Calculated properties

1. BeNi7Sn8(BO3)16 (space group R-3): r²SCAN+U ρ 5.13 g/cc, E_hull (compound itself excluded from the hull) 25 meV atom⁻¹
2. Cu2LaO4 (space group C2/c, No. 15), V_O (q = 0) center, in the oxygen-rich limit: r2SCAN formation energy E_f 2.46 eV